| Compound | Symmetry | Functional | Incompressibility [GPa] |
|---|---|---|---|
| K4H3F | Pm-3m | PET-OMAD-S (machine-learned potential) | 16 |
| Ga3P2Sb | I-4m2 | PET-OMAD-S (machine-learned potential) | 66 |